First-principles data

AlPSe (space group P21/m) by hybrid DFT (HSE06) -> calculated layer band gap 1.69 eV
ordered W0.5Mo0.5S2 (space group Cmm2) by hybrid DFT (HSE06) -> calculated layer band gap 2.21 eV